First-principles data

According to HSE06 hybrid DFT, Mg₂NiO₄Zn in P2/m has a calculated band gap of 4.66 eV.
At the r2SCAN meta-GGA level, RbGdO2 in R-3m shows a largest spin moment within a sphere of 6.87 μB.
At the r2SCAN+rVV10 level, sulphotsumoite (Bi₃STe₂) shows a shear modulus of 18.6 GPa, a Young's modulus of 47.1 GPa, a Poisson ratio of 0.27, a density of 7.83 g/cm³, a hydrostatic bulk modulus of 30.3 GPa and a universal anisotropy index of 2.3. Experiment gives it a density of 8.03 g/cm³ (sulphotsumoite, from X-ray cell).
At the r2SCAN meta-GGA level, In₅Ni₂Y in Immm shows a plasma frequency of 4.55 eV, a rms Fermi velocity of 6.97 ×10⁵ m/s, a resistivity times mean free path of 17.5 ×10⁻¹⁶ Ω m², a lowest plasma frequency of 4.09 eV, a highest plasma frequency of 4.88 eV and a resistivity times mean free path along best axis of 15.9 ×10⁻¹⁶ Ω m².
At the r2SCAN meta-GGA level, O₆OsSr₂Tl in P1 shows a hole mass (at 30° from [11−1]) of 2.8 m_e, a hole mass (at 20° from [1−1−1]) of 4.2 m_e and a hole mass (at 24° from [101]) of 11 m_e.
At the r2SCAN meta-GGA level, Hf₂Ni₃Zn in P4mm shows a mean Bader basin volume (Hf) of 13.4 Å³, a mean Bader basin volume (Ni) of 15.1 Å³ and a mean Bader basin volume (Zn) of 14.9 Å³.
At the r2SCAN meta-GGA level, MgSn₂SrZn in I4̄m2 shows a mean Bader charge (Sr) of 1.41 e, a mean Bader charge (Mg) of 1.50 e, a mean Bader charge (Zn) of -0.11 e and a mean Bader charge (Sn) of -1.40 e.
According to r2SCAN+rVV10, CsMnScSe₃ in Cmcm has a volume of 28.0 Å³ per atom.